DFT results

free-standing (101)-cut membrane of rutile-structured TiO$_2$ (P42/mnm) comprising 6 cationic layers, 2×1 cell, with 5 HF taken up on each face per 50 Å² cell | PBEsol on r2SCAN+rVV10 geometries (remark: not checked against measurements) | specific surface energy (mean of both faces, relative to the crystal and free HF at 0 K): -1.09 J/m2 | average adsorption energy E$_{ads}$ per HF molecule, referenced to the clean slab (negative if favourable): -1.386 eV
a free-standing (011) film of 12 cation layers cut from polar orthorhombic (Pca21) HfO2, polar axis c, with 3 H2O taken up on each face and 1 × (H⁺ taken off on the positive face and H⁺ added on the negative face) per 37 Å² cell | r2SCAN+rVV10 (remark: not checked against measurements) | specific surface energy (mean of both faces, relative to the crystal and free H2O at 0 K): -0.09 J/m2 | relative energy (references: bulk monoclinic P21/c and free H$_2$O, 0 K): 27.2 meV per cation | ΔE$_{bulk}$ of the parent phase relative to the m-phase (P21/c): 44.8 meV per cation | energy change per cell on H$_2$O uptake, relative to the bare film (negative if favourable): -11.557 eV
a free-standing (10-10) film of 6 cation layers cut from wurtzite (P63mc) GaN, 2×1 cell, with 2 H2O taken up on each face per 33 Å² cell | PBEsol on r2SCAN+rVV10 geometries (remark: the same calculation in r2SCAN+rVV10 missed its lab check) | specific surface energy (mean of both faces, relative to the crystal and free H2O at 0 K): -0.49 J/m2 | average adsorption energy E$_{ads}$ per H$_2$O molecule, referenced to the clean slab (negative if favourable): -2.336 eV
free-standing Hf$_{0.5}$Zr$_{0.5}$O$_2$ slab (parent phase: polar orthorhombic Pca21, orientation: (110), cation layers: 8), polar axis c, Hf and Zr in alternate planes, with 3 × (O added as a peroxide) on each face per 37 Å² cell | one-shot HSE06 on r2SCAN+rVV10 orbitals and geometries (remark: not checked against measurements) | specific surface energy (mean of both faces, relative to the crystal and free O2 at 0 K): 2.40 J/m2 | relative energy (references: bulk monoclinic P21/c and free O$_2$, 0 K): 757.3 meV per cation | ΔE$_{bulk}$ of the parent phase relative to the m-phase (P21/c): 66.7 meV per cation | oxygen adsorption energy E$_{ads}$ per adatom in the peroxo configuration, with respect to the clean film and O$_2$ (exothermic if negative): 0.622 eV | ionisation potential shift relative to the clean slab (measured from the bulk valence band maximum, averaged over the two faces): 2.79 eV
unsupported 5-cation-layer ZrO$_2$ (111) slab cleaved from the monoclinic P21/c phase, with 1 × (3 O replaced by 2 N) on each face per 49 Å² cell | one-shot HSE06 on r2SCAN+rVV10 orbitals and geometries (remark: not checked against measurements) | specific surface energy (mean of both faces, relative to the crystal and free NH3 and H2O at 0 K): 2.76 J/m2 | formation energy relative to bulk monoclinic P21/c and gas-phase NH$_3$ and H$_2$O at 0 K: 851.6 meV per cation | net energy cost per swap of 3 O in the bare film for 2 N, supplied by NH$_3$ with loss of H$_2$O (negative if downhill): 4.685 eV | ionisation potential shift relative to the clean slab (measured from the bulk valence band maximum, averaged over the two faces): -0.61 eV
Mo (molybdenum) (space group Im$\bar{3}$m), (321) facet | rev-vdW-DF2 (remark: not checked against measurements) | specific surface energy: 3.31 J/m2; vs experiment: Mo (Im-3m): mean surface energy 1.96 J/m² (at melting point)
Rh$_2$Si (102) (space group Pnma), outer planes as cut: Si/Si2/Si/Rh at depths of 0.0/0.2/0.4/0.6 Å, axes: 5.5 × 3.9 × 7.4 Å | rev-vdW-DF2 (remark: not checked against measurements) | specific surface energy (at mid-range chemical potentials): 2.21 J/m2 | specific surface energy (Si-poor limit): 2.51 J/m2 | specific surface energy (Si-rich limit): 1.92 J/m2
RhSi (space group Pnma), (110) surface, outer planes as cut: Si/Rh2/Si/Si at depths of 0.0/0.5/1.0/1.4 Å, axes: 5.6 × 3.1 × 6.4 Å | RPBE//rev-vdW-DF2 (remark: not checked against measurements) | specific surface energy: 1.75 J/m2